* Ir(111) with no preadsorbed species, band of the symmetric C-H stretch of CH3 bonded to C (the lower in wavenumber of 2 such; one mode per cell) at the reacting site before the step ZnEt* → Zn* + Et* (earlier: ZnEt2 dissociates at its bond to Et), 1.0 nm² cell: r²SCAN+rVV10 mean length of the stretching bonds 1.099 Å
* Q³ α-cristobalite SiO₂(101) surface (4.9 SiOH nm⁻²), band of the O-H stretch of weakly hydrogen-bonded OH bonded to Si (the lower in wavenumber of 2 such; 4 modes per cell) at the reacting site before the step O-H* + RuCpEt(CO)2 → O-Ru(C5H5)(CO)2* + C2H6, 1.6 nm² cell: r²SCAN+rVV10 mean length of the stretching bonds 0.968 Å, Cartesian force constant between the bond's two atoms (along the bond) 47.1 eV/Å², hydrogen-bond length from H to O 2.30 Å
* bare β-Si3N4(0001), band of the N-C stretch of CH3 bonded to N (mixed with the C-C stretch of CH3 bonded to C; the lower in wavenumber of 2 such; one mode per cell) at the reacting site after the step Hf(NEtMe)4 → Hf(NEtMe)3* + NEtMe*, 1.5 nm² cell: rev-vdW-DF2 (remark: the product may have lower forms) mean length of the stretching bonds 1.500 Å
* (0001)-oriented α-Al₂O₃ with a hydroxylated surface (15.3 bridging OH sites/nm²), band of the C-C stretch of CH3 bonded to C (mixed with the C-C stretch of C bonded to three C and Ru; skeletal bend at Ru bonded to six C and O; the lower in wavenumber of 2 such; one mode per cell) at the reacting site after the step Ru(dmbd)(CO)3 → Ru(dmbd)(CO)2* + CO (dmbd = 2,3-dimethylbutadiene), 1.4 nm² cell: r²SCAN+rVV10 (remark: the product may have lower forms) mean length of the stretching bonds 1.499 Å, Cartesian force constant between the bond's two atoms (along the bond) 20.6 eV/Å², share of the named motion in the band 38 %
* bare Ru(0001), band of the antisymmetric C-H stretch of CH2 bonded to O and Ru (one mode per cell) at the reacting site after the step OMe* → H2C=O* + H* (earlier: OMe is adsorbed alone), 1.0 nm² cell: DFT (PBEsol) (remark: the product may have lower forms) mean length of the stretching bonds 1.107 Å
* HfO₂ (amorphous, surface OH: 6.7 nm⁻²), band of the O-H stretch of hydrogen-bonded OH bonded to two Hf (the higher in wavenumber of 2 such; one mode per cell) at the reacting site after the step O-HfCl3* + H2O → O-HfCl2(OH)* + HCl (earlier: HfCl4 binds at O-H and loses Cl as HCl), 1.2 nm² cell: DFT (PBEsol) (remark: one small patch, and a learned potential made the glass; the product may have lower forms) mean length of the stretching bonds 0.994 Å
* Mo(110) with no preadsorbed species, band of the C-H stretch of CH3 bonded to Mo and Si (the lower in wavenumber of 2 such; 2 modes per cell) at the reacting site before the step Cl* + SiMe3* → SiMe3Cl (earlier: SiMe3Cl dissociates at its bond to Cl), 1.1 nm² cell: r²SCAN+rVV10 mean length of the stretching bonds 1.128 Å, Cartesian force constant between the bond's two atoms (along the bond) 20.8 eV/Å²
* (001) face of silicon (2×1 structure, rest of the surface covered with Cl), band of the Si-H stretch of SiH bonded to two Cl and Si (one mode per cell) at the reacting site after the step SiHCl3(g) → SiHCl2* + Cl* (at the two atoms of one dimer (bare Si and bare Si)), 2.4 nm² cell: r²SCAN+rVV10 (remark: the product may have lower forms) mean length of the stretching bonds 1.477 Å, Cartesian force constant between the bond's two atoms (along the bond) 17.3 eV/Å²